mTASK predicts that Cu9ZnGa2 [P4/mmm] has a N(E) within ~0.4 eV of EF of 0.233 states/eV per atom.
DFT-PBEsol predicts that MnCo3Al2 [P-3m1] (+1.5% uniaxial strain along [0001]) has a N(E) within ~0.4 eV of EF of 0.622 states/eV per atom, a spin polarization near the Fermi level of 54.16 %, a max. atomic spin moment ms of 2.699 μB, a total energy per atom referenced to zero strain of 2.798 meV atom⁻¹ and an axial stress under uniaxial loading (tensile positive) of 5.255 GPa.
DFT (LDA) gives MnNb2S4Se2 [P3m1, #156] (spins ferromagnetic) a N(E) within ~0.4 eV of EF of 0.737 states/eV per atom, a spin polarization near the Fermi level of -1.48 % and a max. atomic spin moment ms of 2.304 μB.
DFT-r2SCAN predicts that Ti2NbMo5 [P42/mmc] has a N(E) within ~0.4 eV of EF of 0.965 states/eV per atom and an energy relative to the I4/mmm ordering of -0.447 meV atom⁻¹.
DFT-r2SCAN predicts that ordered Nb0.5Ta1.5C [C2/m, #12] (+3% biaxial strain in the (001) plane, other dimensions held) has a N(E) within ~0.4 eV of EF of 0.281 states/eV per atom, a total energy per atom referenced to zero strain of 44.70 meV atom⁻¹ and a mean biaxial stress (tension positive) of 16.10 GPa.
BEEF-vdW gives BaV3O8 [C2/m, #12] (+1% biaxial strain in the (001) plane) (remark: doubtful: the average over energy may be far from the value at the Fermi level itself, and can even change the other way) a N(E) within ~0.4 eV of EF of 0.280 states/eV per atom.
DFT-PBEsol gives ordered ZrIn0.5Al0.25Ga0.25 [Cmmm, #65] (+1% biaxial strain in the (001) plane) a N(E) within ~0.4 eV of EF of 0.680 states/eV per atom, a total energy per atom referenced to zero strain of 2.617 meV atom⁻¹ and a mean biaxial stress (tension positive) of 2.049 GPa.
DFT-r2SCAN gives PdCu4 [P42/m, #84] a N(E) within ~0.4 eV of EF of 0.299 states/eV per atom.
DFT-r2SCAN predicts that Zn5NiSe8 [F-43m, #216] has a N(E) within ~0.4 eV of EF of 0.707 states/eV per atom.
r²SCAN+rVV10 gives Nb4Ru4CN3 [Amm2] a N(E) within ~0.4 eV of EF of 0.589 states/eV per atom and an energy relative to the I4mm ordering of -4.563 meV atom⁻¹.
DFT-PBEsol gives α-V3S a N(E) within ~0.4 eV of EF of 0.834 states/eV per atom.
HSE06+D3(BJ) gives WHfS2Te2 [P-3m1, #164] (-1% biaxial strain in the (0001) plane) a N(E) within ~0.4 eV of EF of 0.344 states/eV per atom.
HSE06+D3(BJ) gives NbMoSe4 [P-3m1, #164] (-0.75% uniaxial strain along [11-20]) a N(E) within ~0.4 eV of EF of 0.293 states/eV per atom.
DFT-r2SCAN predicts that Mn2Co3Si [P63/mmc, #194] (on the lattice of Ti2Co3Si) has a N(E) within ~0.4 eV of EF of 0.772 states/eV per atom, a spin polarization near the Fermi level of -50.38 %, a polycrystalline shear modulus in the Voigt-Reuss-Hill approximation of 72.64 GPa, a Young's modulus (Voigt–Reuss–Hill average) of 189.4 GPa, an elastic constant C11 of 272.3 GPa and an elastic constant C12 of 114.5 GPa.
rev-vdW-DF2 predicts that ordered Ti0.25Zr0.75S0.25Se1.75 [P3m1, #156] has a N(E) within ~0.4 eV of EF of 0.224 states/eV per atom.
revTPSS gives Ca2AgSbS4 [Imma, #74] (Imma order with 62% unlike pairs) a N(E) within ~0.4 eV of EF of 0.310 states/eV per atom.
DFT-r2SCAN predicts that Al3SbAs2 [P-3m1, #164] (P-3m1 order with 33% unlike pairs) has a N(E) within ~0.4 eV of EF of 0.276 states/eV per atom.
DFT-PBEsol predicts that WTeO6 [P4/mmm] has a N(E) within ~0.4 eV of EF of 0.228 states/eV per atom.
DFT-PBEsol gives Tl2CuMnCl6 [C2/m, #12] (spins up-up-down) a N(E) within ~0.4 eV of EF of 0.170 states/eV per atom, a spin polarization near the Fermi level of 24.67 % and a max. atomic spin moment ms of 3.728 μB.
DFT (LDA) predicts that TiTa3Si2C6 [P3m1, #156] has a N(E) within ~0.4 eV of EF of 0.271 states/eV per atom.
DFT-r2SCAN predicts that FeNi9Zn2 [P4/mmm, #123] has a N(E) within ~0.4 eV of EF of 0.749 states/eV per atom, a spin polarization near the Fermi level of -51.87 % and a max. atomic spin moment ms of 3.116 μB.
TASK predicts that ordered Ru2Si0.5Ge0.5 [Pmn21, #31] has a N(E) within ~0.4 eV of EF of 0.756 states/eV per atom.
DFT-HSE06 predicts that Hf3Zr2MnGaSb2 [Amm2] (spins alternating (100) planes) has a N(E) within ~0.4 eV of EF of 0.362 states/eV per atom, a max. atomic spin moment ms of 4.430 μB and an energy difference ΔE with respect to the ferromagnetically initialised state of 105.5 meV per Mn atom.
r²SCAN+SOC gives HfZrTa4Mo2C6 [Pm] (+0.75% biaxial strain in the (010) plane) a N(E) within ~0.4 eV of EF of 0.263 states/eV per atom.